Calculated properties

amorphous Ga2O3, H atom (neighbours Ga at 1.70 Å (which has 4 O), Ga at 1.71 Å (2 O); nearest O at 2.37 and 2.58 Å) at an O vacancy holding one H (charge 0; as H on metal; the missing O was bonded to 3 Ga; nearest metals Ga at 1.9 Å, Ga at 2.2 Å, Ga at 2.3 Å, Ga at 3.0 Å and Ga at 3.5 Å); r2SCAN (remark: not checked against measurements; a learned potential made the glass; this form is never the stable one in HSE06); A_iso(¹H) 101 MHz; smallest-magnitude eigenvalue of the ¹H hyperfine matrix 96.0 MHz; A_mid(¹H) (hyperfine principal value of intermediate magnitude) 98.0 MHz; A_max(¹H) (hyperfine principal value of largest magnitude) 110 MHz
amorphous In-Ga oxide (In:Ga = 1:1), O atom (bonded to 3 In and 1 Ga; to 2 In and 1 Ga without the defect; 2.46 Å from the defect) at an O vacancy holding one H (charge -1; as H on metal; the missing O was bonded to 3 In and 1 Ga; nearest metals Ga at 1.7 Å, In at 2.0 Å, In at 2.4 Å, In at 2.7 Å and In at 2.9 Å); r2SCAN (remark: not checked against measurements; a learned potential made the glass; the structure isn't a minimum in HSE06; it may ionize in a larger cell; metals trap two of the electrons, and in HSE06 such forms are almost never as stable as charge +1; without the cell's charged background, about 0.2 eV higher per unit of positive charge; with the core hole its sign may differ); initial-state O 1s core-level shift (CLS) from the mean O binding energy in the defect-free film -0.03 eV; initial-state O 1s core-level binding energy shift relative to the same atom in the defect-free structure 0.13 eV
GaN (gallium(III) nitride), F–B complex (F_i–B_Ga), charge -1, C3v symmetry, local vibrational mode: the 3rd highest of 7, mostly of atoms other than the defect's F and B, 2-fold degenerate; RPBE at r2SCAN's lattice; harmonic vibrational frequency 776 cm^-1
otherwise H-covered Si(110), reaction AsH2* + H* → AsH* + H2(g) (elimination from an adsorbed fragment; the group's H leaves with the other site's H) at two bonded surface atoms (Ge-AsH2 and Ge-H), 1.25 nm² cell; transition-state theory on rev-vdW-DF2//r2SCAN+rVV10 (remark: not checked against measurements; its electronic state is in doubt); log₁₀(k/s⁻¹) for barrier crossing at 400 °C 2.5; log₁₀(k/s⁻¹) for barrier crossing at 600 °C 5.2; log₁₀(k/s⁻¹) for barrier crossing at 800 °C 6.9; log₁₀(k/s⁻¹) for barrier crossing at 1000 °C 8.0
transition state for hydrolytic cleavage of the Ge-Si bond of the GeH(SiH3)2-SiH3 cluster of SiGe under acid attack by H3O⁺ in water, 3 further explicit waters, etchant at 1 mol/L, direct path with no adduct; at this point: Ge-O forms, Ge-Si breaks and 2 H transfers; B3LYP-D4/C-PCM; Ge–Si(leaving group) distance 2.697 Å; unsigned wavenumber of the imaginary mode 1372 cm^-1; incipient Ge–O bond length 2.567 Å; angle between the incoming and leaving groups at the reaction center 170 degrees
interstitial F at the coincidence interface of C54 TiSi2(001) with N-terminated wurtzite AlN(000-1), 1 solute per 0.79 nm², 4:9 surface-cell coincidence, twist 0.1°, AlN strain 2.5% and 1.9%, axes set so that a < b < c; PBEsol (remark: not checked against measurements; an idealized interface, with no sites tried inside the AlN); E_seg at the most stable site, relative to a bulk TiSi2 interstitial site (negative = bound) -3.34 eV
AlN (aluminum nitride) (P6_3mc, No. 186), ordered alloy with C substituting for 1 of 8 Al atoms, wurtzite structure, neutral Al7CN8 supercell, space group Cm, uniaxial tension along [0001], all other stress components relaxed; RPBE (remark: not checked against measurements; the cell distorts with no load, and only one orientation of that was followed; earlier instabilities weren't tested); ideal tensile strength σ_ideal at the first Cauchy stress maximum 25.6 GPa; critical engineering strain εc at peak tensile stress 10.8 %; solute-induced relative change in the host's ideal strength in tension -28.0 %
rutile GeO2 (P42/mnm), Cr on Ge's site, net spin 2 μB at charge 0 and 3 μB at charge -1; r2SCAN (remark: such energies were too low in their lab check); vertical emission energy for radiative electron capture at charge state 0 0.60 eV; vertical absorption energy for exciting an electron from the defect at charge -1 to the conduction band 2.14 eV; vertical PL energy, valence band hole captured by the defect at q = -1 0.37 eV; vertical photoionization energy for hole emission from charge state 0 1.91 eV
gaseous MgCp(SiH3), name: (cyclopentadienyl)(silyl)magnesium; ωB97M-V//ωB97X-D3(BJ); positive-ion energy change on relaxing from the neutral's geometry -0.71 eV
interstitial O near the interface of HfO2 on Si(001), 0.6 Å into the Si from interface 2, the lower (001) face of Si against HfO2, bonded to 2 Si at charge +2, bonded to 2 Si at charge 0; HISS (remark: one site in one model; one charge is only metastable; the same calculation in HSE06 missed its lab check); +1/0 trap level above the silicon valence band edge -0.12 eV
ZnO (zinc(II) oxide), Pd replacing Zn (Pd_Zn), lowest formation energy configuration for each q; HSE06 (remark: not checked against measurements); minimum principal component of the elastic dipole tensor for q = 0 (positive = expansive) 3.0 eV; intermediate principal elastic dipole component, charge 0 (sign convention: positive = expansive) 3.7 eV; maximum eigenvalue of the elastic dipole tensor Pij for q = 0 (positive = expansive) 7.9 eV
θ-aluminum oxide (C2/m, No. 12), Mg–F complex (Mg_Al–F_O), charge -1, spin 1/2, on the O site with 3 Al at a mean 1.83 Å and the Al site with 6 O at a mean 1.93 Å, about C1 symmetry, nucleus: Mg with 5 O at 1.97 to 2.16 Å and 1 F at 2.14 Å, part of the defect, 3.23 Å from the atom with the most spin; HSE06 (remark: this charge is never the stable one; the isotropic part lacks core polarization); ²⁵Mg isotropic hyperfine coupling constant -3.49 MHz; ²⁵Mg axial hyperfine parameter b (A∥ = a + 2b) -0.44 MHz